DFT results

Within RPBE//rev-vdW-DF2, AlO on Mo(321) (remark: the same calculation in rev-vdW-DF2 missed its lab check) is found to have a formation energy with Al(s), H2O(g) and H2(g) as reference states of -2.71 eV.
CH2C(C)C on Ru(10-15) was studied in rev-vdW-DF2 (remark: this method missed its lab check), where its E_f (vs. CH4(g), H2(g)) equals 3.85 eV.
CH2CCCHCHCHC on Rh(211) was studied in r²SCAN+rVV10//rev-vdW-DF2 (remark: the same calculation in rev-vdW-DF2 missed its lab check; the slab's lower magnetic state isn't used), where its E_f (vs. CH4(g), H2(g)) equals 6.49 eV.
oxygen interstitial in low-density a-InGaZnO4 with a density of 5.53 g cm⁻³ (at a site where it rests at charge 0 as a peroxide ion, with O bonded to Zn at 1.89 Å, In at 2.10 Å, and O bonded to Ga at 1.88 Å, Zn at 2.13 Å, Fermi level at the conduction band minimum, against ½O2) was studied in r2SCAN meta-GGA (remark: a learned potential made the glass; not checked against measurements, and a related check on crystals missed; a single hole may be bound too weakly; one site in one model; includes a lasting rearrangement of the glass), where its formation energy in charge state -1 equals 0.36 eV.
Within rev-vdW-DF2, H adatom on Ir(111) already carrying 3.9 CH species/nm² (surface cell area 1.03 nm²) (remark: this method missed its lab check on clean surfaces) is found to have a formation energy relative to H2(g) of -0.44 eV and a change in adsorption energy relative to the clean surface (positive = weaker binding) of 0.06 eV.